orthorhombic ZrB (zirconium monoboride) (Pnma); PET-OMat-S (machine-learned potential); B0: 162 GPa
trigonal Sn4VS4Se6 (P3m1); r2SCAN+rVV10; net spin moment: 0.07 Bohr magnetons per atom
trigonal Cd3Mg3S4Se2 (P3m1), (0001) plane strained biaxially by -3%; DFT-r2SCAN; electron effective mass: 0.22 m_e
trigonal CrRaSeO6 (P312), pressurized to 6 GPa; DFT-r2SCAN; V/N: 13.6 Å³ per atom
trigonal PtCd2SSe2 (P-3m1); WC; R(589 nm): 44.55 %; index of refraction n for 589 nm light: 3.491; optical constant k at λ = 589 nm: 2.239; index of refraction n for 193 nm light: 1.190; optical constant k at λ = 193 nm: 1.730
tetragonal GaMn2Ta (P4/mmm), (001) plane strained biaxially by +3.6%, remaining dimensions unchanged; DFT-r2SCAN; N(E) within ~0.2 eV of EF: 0.604 states/eV per atom; ⟨vF⟩: 3.532 10⁵ m/s; near-EF spin polarization: 21.90 %
orthorhombic GaScYN3 (Imm2), pressurized to 7.5 GPa; DFT-r2SCAN; maximum first-shell bond length around gallium: 2.316 Å; volume change: -3.574 %
trigonal Cd2SrN2 (P-3m1); DFT-PBEsol; softest optical mode frequency at q = 0 (negative if unstable): 104.7 cm^-1
C2H6Br5SeTa (Cmc21); r2SCAN+D3(BJ); maximum first-shell bond length around carbon: 1.088 Å
PtAlIn (P4/nmm), +2.25% uniaxial strain along [100]; DFT-r2SCAN; unit cell dimension c: 6.199 Å; density ρ: 9.533 g cm⁻³; average nearest-neighbor distance ⟨dNN⟩: 2.623 Å; minimum first-shell distance around Al: 2.537 Å; maximum first-shell bond length around aluminum: 2.569 Å; mean transverse normal strain: -0.789 %
triclinic PdZrHfS6 (P1), (010) plane strained biaxially by +2%, remaining dimensions unchanged; HSEsol; calculated E_gap: 1.50 eV
tetragonal AlPt2Cr (P4/mmm); DFT-r2SCAN; B0: 198 GPa
rhombohedral SnCu5 (R32), strained +2.25% in shear between [1-100] and [0001]; SCAN+rVV10; N(E) within ~0.2 eV of EF: 0.276 states/eV per atom
tetragonal Au2VTa5 (P-4m2); MACE-MPA-0 (machine-learned potential); B0: 198 GPa
quaternary Heusler GaCoFeMn, (001) plane strained biaxially by +1.5%, remaining dimensions unchanged; DFT-r2SCAN; average nearest-neighbor distance ⟨dNN⟩: 2.526 Å; minimum first-shell distance around Mn: 2.526 Å; maximum first-shell bond length around manganese: 2.526 Å
delafossite PdCoO2 (R-3m); DFT-r2SCAN; length of lattice vector a: 2.829 Å; unit cell dimension c: 17.77 Å; density ρ: 7.981 g cm⁻³; average nearest-neighbor distance ⟨dNN⟩: 1.922 Å; minimum first-shell distance around Co: 1.896 Å; maximum first-shell bond length around cobalt: 1.896 Å; vs measured: a = 2.83, c = 17.743 Å (delafossite)